First-principles data

PBEsol ΔSCF on r2SCAN+rVV10 geometries gives a C atom (in C2H7NSi; bonded to 3 H and N; one of 2 alike) of the adsorbed product of the step O-H* + O-SiH(NMe2)2* → (O)2SiH(NMe2)* + HNMe2 (earlier: SiH(NMe2)3 binds at O-H and loses NMe2 as HNMe2) on hydroxylated α-Al2O3(0001), with 15.3 bridging OH per nm² (coverage 0.73 per nm²) (remark: its lab check passed, but had no case like this; the product may have lower forms) a core-level C 1s binding energy (from the vacuum level of the adsorbate-free surface, calibrated to one measured line) of 289.73 eV.
LAK on r2SCAN geometries predicts that the 81 O atoms in amorphous In-Zn oxide (In:Zn = 1:3) (defect-free, quenched sample 5) (remark: such values missed their lab check; a learned potential made the glass) has a mean size of the quadrupole coupling C_Q of ¹⁷O (over all) of 2.25 MHz, a mean size of the quadrupole coupling C_Q of ¹⁷O (over the 9 bonded to 3 metals) of 3.66 MHz, a mean size of the quadrupole coupling C_Q of ¹⁷O (over the 68 bonded to 4 metals) of 2.07 MHz and a mean size of the quadrupole coupling C_Q of ¹⁷O (over the 4 bonded to 5 metals) of 2.11 MHz.